DFT results

compound; system; theory; remark; electron affinity (EA) [eV]
GeSb2Se4; isolated sheet; LDA; doubtful; 5.52
Bi3SbTe6; isolated sheet; GGA-PBE; -; 4.47
NiI2; isolated sheet; PBEsol+U; not the ground state; 4.43
GaTe; isolated sheet; r2SCAN+rVV10; -; 3.72
ordered InSe0.5S0.5; isolated sheet, under an in-plane biaxial strain of +2.4%; BLYP; doubtful; 5.16
ZrSnS4; sheet, +3% uniaxial strain in its plane, at right angles to a shortest lattice vector; GGA-PBEsol; -; 6.34
Pb4SSeTe2; isolated sheet; r²SCAN; doubtful; 4.00
Si3C5; isolated sheet, under an in-plane biaxial strain of -1.6%; HSE06@PBE; doubtful; 3.92
GeBiSbTe4; isolated sheet, uniaxial strain of +1.5% parallel to the shortest primitive vector; LDA; doubtful; 4.30
ordered W0.5Mo0.5Te2; isolated sheet, under an in-plane biaxial strain of +1.2%; PBE+rVV10L; -; 3.78
WSTe; isolated sheet; rev-vdW-DF2; doubtful; 4.63
ordered GeS0.5Se0.5; isolated sheet, under an in-plane biaxial strain of +1%; GGA-PBEsol; -; 3.42